DFT results

C<sub>20</sub>H<sub>18</sub> in C2, 1.5 GPa / r2SCAN+D3(BJ) / longest center-to-vertex distance in the C coordination polyhedron: 1.503 Å / change in cell volume: -9.458 %